First-principles data

Calculations on La4NiPt3Si4 (space group C2, monoclinic) (external pressure of 1.5 GPa) with r2SCAN+rVV10+SOC yield a density of electronic states g(E) within roughly 0.4 eV on either side of the Fermi level of 0.636 states/eV per atom.
Calculations on RuCo2Ni2 (space group C2/m) with GGA-PBEsol yield a density of electronic states g(E) within roughly 0.4 eV on either side of the Fermi level of 1.294 states/eV per atom, a spin polarization near E_F of -32.48 % and a largest atomic spin magnetic moment of 1.705 μ_B.
With DFT-LDA, we obtain for LaO (space group Fddd, orthorhombic) a density of electronic states g(E) within roughly 0.4 eV on either side of the Fermi level of 0.463 states/eV per atom.
With mBEEF, we obtain for Ba10CaLa (space group I4/mmm) a density of electronic states g(E) within roughly 0.4 eV on either side of the Fermi level of 1.552 states/eV per atom.